DFT results

formula, space group, system, method, remark, result
In6GaSn2, C2/m, "(100) surface, 6.2 Å film", DFT (PBEsol), -, mean nearest-neighbor separation 3.053 angstrom; slab thickness between the outermost nuclei 4.703 angstrom; shortest nearest-neighbor distance 2.969 angstrom
Ti3PdNi2, #123, "(101) slab, t_film = 10.8 Å", r2SCAN meta-GGA, -, mean nearest-neighbor separation 2.507 angstrom; slab thickness between the outermost nuclei 10.03 angstrom; shortest nearest-neighbor distance 2.412 angstrom
IrSiTe, P21/c, "(100) surface, 17.3 Å film", HSE06 hybrid DFT, -, mean nearest-neighbor separation 2.439 angstrom; slab thickness between the outermost nuclei 15.73 angstrom; shortest nearest-neighbor distance 2.294 angstrom
Bi3SbS6, -, "slab model of the (110) surface, thickness t ≈ 8 Å (ordered-cell indices), Te substitution at the outermost S sites", DFT (PBEsol), -, mean nearest-neighbor separation 2.723 angstrom; thickness between the outermost atoms 7.479 angstrom; distance from a substituted site to the nearest host atom in the film 2.918 angstrom
Sc8C2N3, #12, "(110) slab, t_film = 5.5 Å", r2SCAN meta-GGA, -, mean nearest-neighbor separation 2.146 angstrom; slab thickness between the outermost nuclei 4.341 angstrom; shortest nearest-neighbor distance 2.096 angstrom
HfZrVS6, #8, "atomically thin sheet, 1L", r²SCAN+D3(BJ), -, mean nearest-neighbor separation 2.441 angstrom; thickness between the outermost atoms 2.976 angstrom; a-axis length 3.593 angstrom; unit-cell parameter b 18.33 angstrom
cobalt distannide (CoSn2), #140, "(101) slab, t_film = 8.2 Å", DFT (PBEsol), -, mean nearest-neighbor separation 2.580 angstrom; slab thickness between the outermost nuclei 6.793 angstrom; shortest nearest-neighbor distance 2.523 angstrom
Mg8La, -, "slab model of the (110) surface, ~14 Å thick ({100} of the parent cubic lattice), outermost Mg replaced by Cd", DFT (PBEsol), -, mean nearest-neighbor separation 3.100 angstrom; thickness between the outermost atoms 11.29 angstrom; distance from a substituted site to the nearest host atom in the film 3.063 angstrom
AgTl2CrCl6, #12, "(010) slab, t_film = 13.8 Å", DFT (PBEsol), -, mean nearest-neighbor separation 2.515 angstrom; slab thickness between the outermost nuclei 13.55 angstrom; shortest nearest-neighbor distance 2.273 angstrom
D019 Ti3Sn, -, "(0001) slab, t_film = 4.7 Å", r2SCAN meta-GGA, -, mean nearest-neighbor separation 2.767 angstrom; slab thickness between the outermost nuclei 3.001 angstrom; shortest nearest-neighbor distance 2.693 angstrom
ordered GaP0.6Sb0.4, #44, "(100) slab, t_film = 8.1 Å", HSE06 hybrid DFT, -, mean nearest-neighbor separation 2.403 angstrom; slab thickness between the outermost nuclei 7.054 angstrom; shortest nearest-neighbor distance 2.334 angstrom
Ni3Sn2Sb2, #8, "(010) slab, t_film = 6.0 Å", r2SCAN meta-GGA, -, mean nearest-neighbor separation 2.528 angstrom; slab thickness between the outermost nuclei 4.541 angstrom; shortest nearest-neighbor distance 2.473 angstrom
AuCu2Zn, -, "(110) film, about 9 Å thick ({101} on the underlying tetragonal axes), with Hg for the outermost Au", DFT (PBEsol), -, mean nearest-neighbor separation 2.576 angstrom; thickness between the outermost atoms 7.259 angstrom; distance from a substituted site to the nearest host atom in the film 2.701 angstrom
ordered Si1.5Ge0.5C, #8, "(010) slab, t_film = 4.7 Å", r2SCAN meta-GGA, -, mean nearest-neighbor separation 1.752 angstrom; slab thickness between the outermost nuclei 3.413 angstrom; shortest nearest-neighbor distance 1.366 angstrom
orthorhombic copper germanate, -, "atomically thin sheet, 2 monolayers", rVV10, not the ground state, mean nearest-neighbor separation 1.824 angstrom; thickness between the outermost atoms 11.23 angstrom; average interlayer spacing 4.974 angstrom
HfNb2Si2, #127, "(101) slab, t_film = 10.8 Å", r2SCAN meta-GGA, -, mean nearest-neighbor separation 2.552 angstrom; slab thickness between the outermost nuclei 10.07 angstrom; shortest nearest-neighbor distance 2.395 angstrom
LiBiF4, I41/a, "(001) surface, 5.6 Å film", HSE06 hybrid DFT, -, mean nearest-neighbor separation 1.971 angstrom; slab thickness between the outermost nuclei 4.499 angstrom; shortest nearest-neighbor distance 1.872 angstrom
AuNbS3, #11, "atomically thin sheet, 1L", r²SCAN+D3(BJ), -, mean nearest-neighbor separation 2.364 angstrom; thickness between the outermost atoms 6.088 angstrom; a-axis length 3.289 angstrom; unit-cell parameter b 7.397 angstrom
MgAgBi, -, "slab model of the (110) surface, approximately 12 Å thick, with Cu on the outermost Ag sites", DFT (PBEsol), -, mean nearest-neighbor separation 2.737 angstrom; thickness between the outermost atoms 9.700 angstrom; distance from a substituted site to the nearest host atom in the film 2.533 angstrom
CoGa3, #136, "(100) slab, t_film = 15.5 Å", DFT (PBEsol), -, mean nearest-neighbor separation 2.351 angstrom; slab thickness between the outermost nuclei 14.25 angstrom; shortest nearest-neighbor distance 2.293 angstrom
MgCd2Hg2Te5, Imm2, "(010) surface, 6.9 Å film", HSE06 hybrid DFT, -, mean nearest-neighbor separation 2.781 angstrom; slab thickness between the outermost nuclei 5.029 angstrom; shortest nearest-neighbor distance 2.733 angstrom
TaMn, Pm-3m, "(110) surface, 6.4 Å film", r2SCAN meta-GGA, -, mean nearest-neighbor separation 2.618 angstrom; slab thickness between the outermost nuclei 4.464 angstrom; shortest nearest-neighbor distance 2.596 angstrom
Ba2HgAsSb, #11, "(010) slab, t_film = 7.1 Å", r2SCAN meta-GGA, -, mean nearest-neighbor separation 2.928 angstrom; slab thickness between the outermost nuclei 5.298 angstrom; shortest nearest-neighbor distance 2.595 angstrom
YInSn, #156, "(11-20) slab, t_film = 9.1 Å", r2SCAN meta-GGA, -, mean nearest-neighbor separation 3.059 angstrom; slab thickness between the outermost nuclei 7.855 angstrom; shortest nearest-neighbor distance 2.891 angstrom
ZrTaC2, P4/nmm, "(001) surface, 9.1 Å film", r2SCAN meta-GGA, -, mean nearest-neighbor separation 2.220 angstrom; slab thickness between the outermost nuclei 6.710 angstrom; shortest nearest-neighbor distance 2.206 angstrom
Ti2Rh, I4/mmm, "(110) surface, 8.6 Å film", r2SCAN meta-GGA, -, mean nearest-neighbor separation 2.579 angstrom; slab thickness between the outermost nuclei 6.403 angstrom; shortest nearest-neighbor distance 2.568 angstrom
KAg2VO4, #121, "(100) slab, t_film = 14.5 Å", HSE06 hybrid DFT, -, mean nearest-neighbor separation 1.990 angstrom; slab thickness between the outermost nuclei 13.43 angstrom; shortest nearest-neighbor distance 1.688 angstrom
In2AlPAs2, #119, "(100) slab, t_film = 8.3 Å", HSE06 hybrid DFT, -, mean nearest-neighbor separation 2.491 angstrom; slab thickness between the outermost nuclei 6.753 angstrom; shortest nearest-neighbor distance 2.426 angstrom
Au8Zn2Sn, #12, "(100) slab, t_film = 21.2 Å", r2SCAN meta-GGA, -, mean nearest-neighbor separation 2.672 angstrom; slab thickness between the outermost nuclei 19.98 angstrom; shortest nearest-neighbor distance 2.507 angstrom
InGa2Al2Sb5, Cm, "(010) surface, 4.4 Å film", HSE06 hybrid DFT, -, mean nearest-neighbor separation 2.633 angstrom; slab thickness between the outermost nuclei 2.961 angstrom; shortest nearest-neighbor distance 2.607 angstrom
Co8Si, #139, "(110) slab, t_film = 20.8 Å", r2SCAN meta-GGA, -, mean nearest-neighbor separation 2.452 angstrom; slab thickness between the outermost nuclei 19.21 angstrom; shortest nearest-neighbor distance 2.440 angstrom
Ni2InGa2, -, "slab model of the (10-10) surface, thickness t ≈ 11 Å (ordered-cell indices), Zn substitution at the outermost Ga sites", DFT (PBEsol), -, mean nearest-neighbor separation 2.389 angstrom; thickness between the outermost atoms 9.422 angstrom; distance from a substituted site to the nearest host atom in the film 2.334 angstrom